Simulation summary

When ordered K0.2Na0.8Br (R-3m, #166) is calculated with HSE06, the enthalpy of formation is -1.8 eV per atom.
We ran SCAN+rVV10 on Ga2Al2AsN3 (P3m1) (remark: doubtful: it includes the strain energy of another functional's geometry) and found that its enthalpy of formation is -0.9 eV per atom.
We ran LDA on Ta5TiCN5 (P3m1) (remark: doubtful: it includes the strain energy of another functional's geometry) and found that its enthalpy of formation is -1.4 eV per atom.
We ran HSE06+D3(BJ) on ordered Al0.75Ga0.25Se2 (P1, #1) and found that its enthalpy of formation is -0.7 eV per atom.